Task: estimate the r2SCAN meta-GGA result for an In atom (bonded to 6 O; 2.75 Å from the defect) at interstitial H (charge -1; as a hydroxyl; nearest metals Ga at 2.4 Å, In at 2.4 Å, Zn at 2.6 Å, In at 2.8 Å and In at 3.1 Å) in amorphous In-Ga-Zn oxide (In:Ga:Zn = 10:1:1) (remark: such values missed their lab check, which had only other elements; a learned potential made the glass; metals trap two of the electrons, and in HSE06 such forms are almost never as stable as charge +1; includes a lasting rearrangement of the glass).
Answer: ¹¹⁵In NMR quadrupolar coupling parameter C_Q 251 MHz and EFG tensor asymmetry 0.59

Task: estimate the LAK on r2SCAN geometries result for an In atom (with a share of the trapped electrons; neighbours O at 2.15, 2.16, 2.20, 2.22 and 2.35 Å; nearest metal Ga at 2.96 Å; 1.93 Å from the defect) at an O vacancy (charge 0; the missing O was bonded to 2 In and 1 Ga; nearest metals Ga at 1.6 Å, In at 1.9 Å, In at 2.6 Å, In at 3.5 Å and In at 3.7 Å) in a-In–Ga–Zn–O with cation ratio In:Ga:Zn = 3:1:1 (remark: such values missed their lab check, which had only other elements; a learned potential made the glass; it may ionize in a larger cell).
Answer: ¹¹⁵In NMR quadrupolar coupling parameter C_Q -142 MHz and EFG tensor asymmetry 0.69

Q: What does HSE06 on r2SCAN geometries give for an In atom (bonded to 6 O; 2.87 Å from the defect) at interstitial H (charge -1; as a hydroxyl; nearest metals In at 2.9 Å, In at 2.9 Å, In at 2.9 Å, In at 3.0 Å and In at 3.0 Å) in a-In2O3 (remark: such values missed their lab check, which had only other elements; a learned potential made the glass; it may ionize in a larger cell; metals trap two of the electrons, and in HSE06 such forms are almost never as stable as charge +1; includes a lasting rearrangement of the glass)?
A: The ¹¹⁵In NMR quadrupolar coupling parameter C_Q is 221 MHz.

Q: What does HSE06 on r2SCAN geometries give for an In atom (with a share of the trapped electrons; neighbours O at 2.16, 2.22, 2.23 and 2.26 Å; nearest metal Zn at 2.95 Å; 2.74 Å from the defect) at interstitial H (charge -1; as a hydroxyl; nearest metals In at 2.6 Å, In at 2.7 Å, In at 2.9 Å, Ga at 3.1 Å and In at 3.3 Å) in amorphous InGaZnO4 of low density (5.53 g/cm³) (remark: such values missed their lab check, which had only other elements; a learned potential made the glass; metals trap two of the electrons, and in HSE06 such forms are almost never as stable as charge +1)?
A: The ¹¹⁵In NMR quadrupolar coupling parameter C_Q is 157 MHz and the EFG tensor asymmetry is 0.57.

Q: What does LAK on r2SCAN geometries give for an In atom (bonded to 5 O at 2.07 to 2.18 Å) in amorphous In-Ga oxide (In:Ga = 3:1) (defect-free, quenched sample 3) (remark: such values missed their lab check, which had only other elements; a learned potential made the glass)?
A: The ¹¹⁵In NMR quadrupolar coupling parameter C_Q is -206 MHz.

Task: estimate the LAK on r2SCAN geometries result for an In atom (bonded to 5 O at 2.09 to 2.21 Å) in amorphous In-Ga-Zn oxide (In:Ga:Zn = 2:1:1) (defect-free, quenched sample 7) (remark: such values missed their lab check, which had only other elements; a learned potential made the glass; the sign means little, as η is near 1).
Answer: ¹¹⁵In NMR quadrupolar coupling parameter C_Q 92 MHz

Task: estimate the LAK on r2SCAN geometries result for an In atom (bonded to 4 O; to 6 O without the defect; 2.63 Å from the defect) at an O vacancy (charge 0; the missing O was bonded to 1 In and 2 Ga; nearest metals Ga at 1.4 Å, Ga at 1.6 Å, In at 2.6 Å, In at 3.8 Å and In at 3.9 Å) in amorphous In-Ga oxide (In:Ga = 1:1) (remark: such values missed their lab check, which had only other elements; a learned potential made the glass).
Answer: ¹¹⁵In NMR quadrupolar coupling parameter C_Q -425 MHz

Q: What does LAK on r2SCAN geometries give for an In atom (bonded to 5 O; 3.20 Å from the defect) at an O vacancy holding one H (charge -1; as H on metal; the missing O was bonded to 2 In and 1 Zn; nearest metals In at 1.6 Å, In at 1.8 Å, Zn at 2.3 Å, In at 3.2 Å and In at 3.3 Å) in amorphous In-Zn-O with In:Zn = 1:1 (remark: such values missed their lab check, which had only other elements; a learned potential made the glass; the structure isn't a minimum in HSE06; it may ionize in a larger cell; metals trap two of the electrons, and in HSE06 such forms are almost never as stable as charge +1)?
A: The ¹¹⁵In NMR quadrupolar coupling parameter C_Q is 293 MHz.

Task: estimate the LAK on r2SCAN geometries result for an In atom (bonded to 5 O; to 6 O without the defect; 2.24 Å from the defect) at an O vacancy (charge +2; the missing O was bonded to 4 In; nearest metals In at 1.8 Å, In at 2.2 Å, In at 2.2 Å, In at 2.8 Å and In at 3.6 Å) in a-In–Ga–Zn–O with cation ratio In:Ga:Zn = 5:1:6 (remark: such values missed their lab check, which had only other elements; a learned potential made the glass; includes a lasting rearrangement of the glass).
Answer: ¹¹⁵In NMR quadrupolar coupling parameter C_Q -219 MHz

Task: estimate the LAK on r2SCAN geometries result for an In atom (bonded to 6 O; 3.69 Å from the defect) at an O vacancy (charge +2; the missing O was bonded to 2 In and 1 Ga; nearest metals In at 2.3 Å, In at 2.3 Å, Ga at 2.4 Å, Zn at 2.6 Å and Zn at 3.4 Å) in a-In–Ga–Zn–O with cation ratio In:Ga:Zn = 4:2:3 (remark: such values missed their lab check, which had only other elements; a learned potential made the glass).
Answer: ¹¹⁵In NMR quadrupolar coupling parameter C_Q -173 MHz

Task: estimate the r2SCAN meta-GGA result for an In atom (bonded to 5 O; 3.20 Å from the defect) at interstitial H (charge -1; as H on metal; nearest metals Zn at 1.6 Å, In at 1.8 Å, In at 3.0 Å, Ga at 3.2 Å and In at 3.2 Å) in amorphous In-Ga-Zn oxide (In:Ga:Zn = 4:1:1) (remark: such values missed their lab check, which had only other elements; a learned potential made the glass; usually not the lowest form at this charge; the sign means little, as η is near 1).
Answer: ¹¹⁵In NMR quadrupolar coupling parameter C_Q 255 MHz and EFG tensor asymmetry 0.92

Task: estimate the r2SCAN with semicore states result for an In atom (bonded to 6 O at 2.14 to 2.32 Å) in a-In–Ga–Zn–O with cation ratio In:Ga:Zn = 2:2:1 (pristine structure from quench run 1) (remark: such values missed their lab check, which had only other elements; a learned potential made the glass).
Answer: ¹¹⁵In NMR quadrupolar coupling parameter C_Q 129 MHz